DFT results

crystal; symmetry; method; remark; energy of mixing from Cs2SnBrCl3I2 and Rb2SnBrCl3I2 in the Fmm2 structure [meV/atom]
monoclinic SnRbCsBrCl3I2; C2, no. 5; LAK; doubtful: it includes the strain energy of another functional's geometry; -1.493